[SevenNet-0 (machine-learned potential)] DyAl2Si2 [P-3m1], (10-11) slab, 12.6 Å thick layer (remark: not the ground state): surface energy = 0.68 J/m2
[r2SCAN+SOC] Rh5In7 [I4mm], neutral indium monovacancy (site 2 of 3), 36-atom supercell, Rh-rich conditions (remark: doubtful: it includes the strain energy of another functional's geometry): formation energy = 1.70 eV
[r2SCAN+D3(BJ)] In6Ga2TeSe7, two-dimensional (2D) nanosheet (remark: doubtful): ionization potential = 6.04 eV
[DFT (PBEsol)] Ba2LaRhO6 [Fm-3m]: bulk modulus = 136 GPa